First-principles data

With r2SCAN meta-GGA, we obtain for tetragonal Mg4InBi (space group No. 123) a mean Bader charge (Mg) of 1.47 e, a mean Bader charge (In) of -3.42 e and a mean Bader charge (Bi) of -2.47 e.

Calculations on rhombohedral K3Tm3US8 (space group No. 166) with r²SCAN+rVV10 yield a hole mass (in the ab plane) of 16 m_e.

Calculations on Li2RuCdH6 (space group Cm) with r2SCAN meta-GGA yield a nearest neighbours (Ru–H) of 1.69 Å, a nearest neighbours (Li–H) of 1.93 Å and a nearest neighbours (Cd–H) of 2.12 Å.

With r²SCAN+rVV10, we obtain for CuScTe2 (space group P3m1) an electrons per atom (filled shells, Cu 3d) of 9.8, a band centre from the valence band top (filled shells, Cu 3d) of -2.90 eV, an electrons per atom (filled shells, Sc 3d) of 1.7, a band centre from the valence band top (filled shells, Sc 3d) of -2.80 eV, an electrons per atom (filled shells, Te 5s) of 1.8 and a band centre from the valence band top (filled shells, Te 5s) of -11.76 eV.

Calculations on monoclinic SnBr4 (space group No. 14) with r²SCAN+rVV10 yield a gap slope with pressure of -202 meV/GPa, a theoretical gap slope with log volume of 1.69 eV, a theoretical least direct gap slope with log volume of 1.69 eV and a hydrostatic bulk modulus of 8.4 GPa.

Calculations on tetragonal Ag2CuSbSe4 (space group No. 121) with r²SCAN+rVV10 yield a reflectance (450 nm) of 33 %, a reflectance (550 nm) of 25 %, a reflectance (633 nm) of 23 % and a reflectance (650 nm) of 23 %.

With r2SCAN meta-GGA, we obtain for Sr8Ga2Al (space group C2/m) a mean Bader basin volume (Sr) of 27.8 Å³, a mean Bader basin volume (Ga) of 65.1 Å³ and a mean Bader basin volume (Al) of 75.0 Å³.

Calculations on monoclinic C6H16Cl6HfN2S2 (space group No. 14) with r²SCAN+rVV10 yield a distance to the next valence band of 0.00 eV.

Calculations on La2Al2Se (space group R-3m) with r²SCAN+rVV10 yield a permittivity at 633 nm (ε1) of -2.3 and a permittivity at 633 nm (ε2) of 13.

With r2SCAN meta-GGA, we obtain for Y3MgZn2 (space group P4/mmm) a reflectance (450 nm) of 48 %, a reflectance (550 nm) of 53 %, a reflectance (633 nm) of 54 % and a reflectance (650 nm) of 55 %.

Calculations on rhombohedral KTlO2 (space group No. 166) with HSE06 hybrid DFT yield a theoretical least direct gap of 2.20 eV, a theoretical band gap with spin-orbit coupling of 2.04 eV and a theoretical least direct gap with spin-orbit coupling of 2.16 eV.

With HSE06 hybrid DFT, we obtain for maricite NaFePO4 a theoretical least direct gap of 4.07 eV.

With r2SCAN meta-GGA, we obtain for SrPb3 (space group Pm-3m) a field gradient Vzz (Sr) of 0.06 ×10²¹ V/m², a field gradient's asymmetry (Sr) of 0.00, a quadrupole coupling size (Sr) of 0.418 MHz, a highest NQR line (Sr) of 0.070 MHz, a field gradient Vzz (Pb) of 29.7 ×10²¹ V/m² and a field gradient's asymmetry (Pb) of 0.00.

With r2SCAN meta-GGA, we obtain for hexagonal Zr2NiAl3 (space group No. 194) a colour CIELAB (L*) of 77, a colour CIELAB (a*) of 0.00, a colour CIELAB (b*) of 3 and a colour CIELAB (C*) of 3.

With r²SCAN+rVV10, we obtain for monoclinic Li4ZnBr6 (space group No. 9) an electron density of states mass of 0.38 m_e, an effective density of conduction states at 300 K of 5.8e+18 per cm³, a distance to the next conduction band of 0.99 eV, a hole mass of 3.3 m_e, a hole density of states mass of 4.7 m_e and an effective density of valence states at 300 K of 2.6e+20 per cm³.

With r2SCAN meta-GGA, we obtain for Ti4AgN2 (space group Cmcm) a formation energy of -1.14 eV/atom.